DFT-HSE06 predicts that the N_O defect in a-In-Ga-Zn-O with a cation ratio of In:Ga:Zn = 2:1:1 (at an O site originally bonded to Zn at 1.99 Å, Zn at 2.02 Å, In at 2.15 Å, In at 2.17 Å) (remark: a learned potential made the glass; not checked against measurements, and a related check on crystals missed; a single hole may be bound too weakly; one site in one model) has a correlation energy U of 0.48 eV.

TASK gives an interstitial H atom close to the interface between Al2O3 and 4H-SiC(0001) (3.7 Å into the amorphous Al2O3 from interface 1, the Si face, (0001), of 4H-SiC against Al2O3, bonded to 1 O at charge +1, bonded to 2 Al at charge -1) (remark: one site in one model; its depth differs with its charge; the same calculation in HSE06 missed its lab check) a defect effective U parameter centered on charge state 0 of -3.50 eV.

TASK predicts that O vacancy near the amorphous Al2O3/amorphous InGaZnO4 interface (0.2 Å into the amorphous InGaZnO4 from interface 1, at a site bonded to 1 Al + 1 Ga + 1 Zn) (remark: one site in one model; a lower structure may be missing; the same calculation in HSE06 missed its lab check) has a defect effective U parameter centered on charge state +1 of -0.91 eV.

DFT-HSE06 gives a Ge dangling bond with mixed back-bonding (two Si, one Ge) near SiO2-covered relaxed Si0.75Ge0.25(001) (0.9 Å into the Si0.75Ge0.25 from interface 1) (remark: one site in one model; this method failed its lab check on Si and SiC) a defect effective U parameter centered on charge state 0 of 0.75 eV.

DFT-HSE06 predicts that V_O near the nitrided SiO2/polar-face 4H-SiC interface (2.3 Å into the amorphous SiO2 from interface 2, the C face, (000-1), of 4H-SiC against nitrided SiO2, at a site bonded to 2 Si) (remark: one site in one model; not converged with the cell's size; this method missed its lab check) has a defect effective U parameter centered on charge state +1 of -0.83 eV.

HISS predicts that N on O's site in amorphous In-Ga oxide (In:Ga = 1:2) (at an O site originally bonded to Ga at 1.88 Å, Ga at 1.91 Å, Ga at 1.95 Å) (remark: a learned potential made the glass; not checked against measurements, and a related check on crystals missed; a single hole may be bound too weakly; one site in one model) has a correlation energy U of 0.46 eV.

HSE06 (relaxed in HSE06) predicts that interstitial O in amorphous Ga-Zn oxide (Ga:Zn = 5:1) (at a site where it rests at charge 0 as a peroxide ion, with O bonded to Ga at 1.88 Å, Zn at 2.33 Å, and O bonded to Ga at 1.96 Å, Zn at 2.05 Å) (remark: a learned potential made the glass; not checked against measurements, and a related check on crystals missed; one site in one model) has a correlation energy U of -0.94 eV.

HSE06 (relaxed in HSE06) predicts that interstitial O2 in a-InGaZnO with In:Ga:Zn = 3:1:1 (at a site beside a void where it rests at charge 0 as a triplet O2 molecule, with O bonded to no metal, and O bonded to In at 2.61 Å) (remark: a learned potential made the glass; not checked against measurements, and a related check on crystals missed; one site in one model) has a correlation energy U of 0.51 eV.

HSE06 (relaxed in HSE06) gives an interstitial O2 molecule in amorphous InGaZnO4 (at a site beside a void where it rests at charge 0 as a triplet O2 molecule, with O bonded to no metal, and O bonded to Zn at 2.25 Å) (remark: a learned potential made the glass; not checked against measurements, and a related check on crystals missed; one site in one model) a correlation energy U of 0.41 eV.

DFT-r2SCAN gives a near-interfacial H_i defect in the SiO2-on-Si(001) structure (model #2) (1.9 Å into the Si from interface 2, bonded to 2 Si at charge +1, bonded to 1 Si at charge -1) (remark: one site in one model; the same calculation in HSE06 missed its lab check) a defect effective U parameter centered on charge state 0 of 0.26 eV.

TASK gives interstitial O atom in the vicinity of the a-Al2O3/a-InGaZn4O7 interface (5.4 Å into the amorphous Al2O3 from interface 2, bonded to 1 O at charge +2, bonded to 4 Al at charge -2) (remark: one site in one model; the defect moves or rebonds away from this site; the same calculation in HSE06 missed its lab check) a defect effective U parameter centered on charge state +1 of -0.05 eV.

HISS predicts that the N_O defect in a-In-Ga-Zn-O with a cation ratio of In:Ga:Zn = 1:3:2 (at an O site originally bonded to Ga at 1.86 Å, Ga at 1.89 Å, In at 2.19 Å) (remark: a learned potential made the glass; not checked against measurements, and a related check on crystals missed; a single hole may be bound too weakly; one site in one model; includes a lasting rearrangement of the glass) has a correlation energy U of -0.81 eV.